Calculated properties

r2SCAN meta-GGA run on initially bare Si(100), with buckled dimers (p(2×2)), then modified (added Br: 8.5 per nm²), recoil ejection of Br from the surface, kick along the outward normal to the Br atom, which has 1 Br-Si bond to the surface and is outermost, 1.18 nm² cell at 0 K (remark: Bader's method divides the host's own bonds unreliably) finished: mean Bader charge of the Si bonded to it (before the kick) = 1.78 e